First-principles data

Crystal, Space group, Case, Theory, Result
Hg2Cd3S2Te3, Imm2, on the lattice of Hg2Zn3S2Te3, HISS, calculated smallest direct gap 1.143 eV
CoNi3Si8, Pm-3m, -1.5% uniaxial strain along [110], r²SCAN, average volume per atom 12.7 Å3/atom